Computed values

MgY3O [Pm-3m], on the lattice of MgSc3O by r2SCAN => calculated band gap 0.00 eV
trigonal As1 O6 P1 Sn1 [P312], in the unit cell of SnVAsO6 by MACE-MPA-0 (machine-learned potential) (remark: without LO-TO splitting) => maximum zone-center phonon frequency (no LO-TO splitting) 713 1/cm
trigonal Al3 C4 Si2 Zr3 [P-3m1], in the unit cell of Ti3Al3Si2C4 by r²SCAN+SOC => calculated band gap 0.00 eV
tetragonal Ag1 Cu2 Te4 V1 [P-42m] by AM05 => ΔE_f -0.06 eV/atom
monoclinic Cl1 N3 Si1 [P21/m] by r2SCAN => polycrystalline shear wave velocity 1.636 km/s, θ_D from elastic constants 201.4 K
Nb2W [P-3m1] by HSE06 => calculated band gap 0.00 eV
monoclinic Ga2 S5 [C2/m] by MACE-MPA-0+D3(BJ) (machine-learned potential) => ΔE_f -0.45 eV/atom
monoclinic Nb2 Ni3 Pt6 Sc1 [C2/m] by PBEsol+DMFT => maximum dynamically screened moment of a d shell in the paramagnetic state 0.203 μB, largest equal-time local magnetic moment of any d shell 1.726 μB, mass enhancement factor 1.196
monoclinic Ag2 H1 I1 Se1 [P21/m] by r2SCAN => average distance from the Ag site to its first coordination shell 2.851 angstrom
trigonal C1 Si5 [P3m1], at p = 6 GPa by HSEsol => calculated band gap 0.00 eV
tetragonal C1 In2 Ru2 Y1 [P4/mmm] by r2SCAN => ρλ figure of merit for c-axis transport 11.13 10⁻¹⁶ Ω m²
trigonal C2 Si2 Ti3 V1 [P3m1], in the unit cell of Ti3VC2Ge2 by r²SCAN+rVV10 => electronic density of states near the Fermi level (within about 0.2 eV) 0.556 states/eV per atom
cubic Ag7 In1 [Fm-3m] by LDA => electronic density of states near the Fermi level (within about 0.2 eV) 0.203 states/eV per atom
Ca2HgZnSe4 [R3m], on the lattice of Ca2HgZnS4 by r2SCAN (remark: doubtful) => mean clamped-ion dielectric constant 5.704, n_∞ (orientational average) 2.388
rhombohedral Cs2 O3 Pb2 [R-3m] by LDA => hole conductivity effective mass (directional harmonic mean) 0.244 mₑ, Voigt–Reuss–Hill shear modulus 16.37 GPa, modulus of elasticity (Hill average) 40.95 GPa, elastic stiffness c11 69.07 GPa, elastic stiffness c12 20.25 GPa
monoclinic Ag1 Pd4 Pt4 Zn1 [C2/m] by r2SCAN => average distance between Zn and its 12 nearest neighbours 2.768 angstrom, average distance between Ag and its 12 nearest neighbours 2.776 angstrom